{"compound": "MnSiO3 (manganese metasilicate)", "space_group": "#15", "method": "r²SCAN+U shifted to the HSE06 gap", "threshold energy for direct absorption of 1 per micrometer [eV]": 5.27, "calculated excess of the optical onset over the energy gap [eV]": 1.05, "threshold energy for direct absorption of 10 per micrometer [eV]": 7.12, "direct optical absorption coefficient α at λ = 589 nm [per μm]": 0.00, "limiting efficiency of a 0.5-micrometre-thick solar cell based on the direct absorption spectrum [%]": 0.0}
{"compound": "F6FeSbTl", "space_group": "#1", "method": "r²SCAN+U shifted to the HSE06 gap", "threshold energy for direct absorption of 1 per micrometer [eV]": 5.10, "calculated excess of the optical onset over the energy gap [eV]": 1.38, "threshold energy for direct absorption of 10 per micrometer [eV]": 5.55, "direct optical absorption coefficient α at λ = 589 nm [per μm]": 0.00, "limiting efficiency of a 0.5-micrometre-thick solar cell based on the direct absorption spectrum [%]": 0.1}
{"compound": "Na2Rh2SnO6", "space_group": "C2/m", "method": "r²SCAN shifted to the HSE06 gap", "threshold energy for direct absorption of 1 per micrometer [eV]": 3.85, "calculated excess of the optical onset over the energy gap [eV]": 0.16, "threshold energy for direct absorption of 10 per micrometer [eV]": 4.38, "direct optical absorption coefficient α at λ = 589 nm [per μm]": 0.00, "limiting efficiency of a 0.5-micrometre-thick solar cell based on the direct absorption spectrum [%]": 0.2}
{"compound": "OF2 (oxygen difluoride)", "space_group": "#62", "method": "r²SCAN+rVV10 shifted to the HSE06 gap", "threshold energy for direct absorption of 1 per micrometer [eV]": 5.88, "calculated excess of the optical onset over the energy gap [eV]": 0.33, "threshold energy for direct absorption of 10 per micrometer [eV]": 7.70, "direct optical absorption coefficient α at λ = 589 nm [per μm]": 0.00, "limiting efficiency of a 0.5-micrometre-thick solar cell based on the direct absorption spectrum [%]": 0.0}
{"compound": "As2Cl9KRb2", "space_group": "#150", "method": "r²SCAN+rVV10 shifted to the HSE06 gap", "threshold energy for direct absorption of 1 per micrometer [eV]": 3.15, "calculated excess of the optical onset over the energy gap [eV]": 0.03, "threshold energy for direct absorption of 10 per micrometer [eV]": 3.45, "direct optical absorption coefficient α at λ = 589 nm [per μm]": 0.00, "limiting efficiency of a 0.5-micrometre-thick solar cell based on the direct absorption spectrum [%]": 3.0}
{"compound": "Na2PbCl6", "space_group": "R-3", "method": "r²SCAN+rVV10 shifted to the HSE06 gap", "threshold energy for direct absorption of 1 per micrometer [eV]": 2.91, "calculated excess of the optical onset over the energy gap [eV]": 0.01, "threshold energy for direct absorption of 10 per micrometer [eV]": 3.24, "direct optical absorption coefficient α at λ = 589 nm [per μm]": 0.00, "limiting efficiency of a 0.5-micrometre-thick solar cell based on the direct absorption spectrum [%]": 5.5}
{"compound": "BrClS2Sc2", "space_group": "#25", "method": "r²SCAN+rVV10 shifted to the HSE06 gap", "threshold energy for direct absorption of 1 per micrometer [eV]": 3.40, "calculated excess of the optical onset over the energy gap [eV]": 0.34, "threshold energy for direct absorption of 10 per micrometer [eV]": 3.71, "direct optical absorption coefficient α at λ = 589 nm [per μm]": 0.00, "limiting efficiency of a 0.5-micrometre-thick solar cell based on the direct absorption spectrum [%]": 1.6}
{"compound": "K2BaI4", "space_group": "C2/m", "method": "r²SCAN+rVV10 shifted to the HSE06 gap", "threshold energy for direct absorption of 1 per micrometer [eV]": 4.82, "calculated excess of the optical onset over the energy gap [eV]": 0.32, "threshold energy for direct absorption of 10 per micrometer [eV]": 5.42, "direct optical absorption coefficient α at λ = 589 nm [per μm]": 0.00, "limiting efficiency of a 0.5-micrometre-thick solar cell based on the direct absorption spectrum [%]": 0.0}